DFT results

compound; space group; functional; phonon-limited electrical resistivity at room temperature including spin-orbit coupling [μΩ-cm]; electron MFP at room temperature, SOC included [nm]
Ba2PtIrN2; Pmmm; phonons alone in PBEsol, at 300 K, with spin-orbit coupling; 5.94; 30.5
Li2PdPtH2; Pmmm; phonons alone in PBEsol, at 300 K, with spin-orbit coupling; 3.79; 25.6
BaPt; P6_3/mmc; phonons alone in PBEsol, at 300 K, with spin-orbit coupling; 40.08; 16.6
half-Heusler MgCuBi; -; phonons alone in PBEsol, at 300 K, with spin-orbit coupling; 17.46; 19.6
IrSn; P-62m; phonons alone in PBEsol, at 300 K, with spin-orbit coupling; 6.89; 22.7
ScMgIr2; Fm-3m; phonons alone in PBEsol, at 300 K, with spin-orbit coupling; 5.41; 17.6
MgIr2Al; Fm-3m; phonons alone in PBEsol, at 300 K, with spin-orbit coupling; 3.92; 30.4
Li3Ir2Pd; P-6m2; phonons alone in PBEsol, at 300 K, with spin-orbit coupling; 9.68; 14.1
NaMg2Pd2Pt; P4/mmm; phonons alone in PBEsol, at 300 K, with spin-orbit coupling; 3.51; 39.6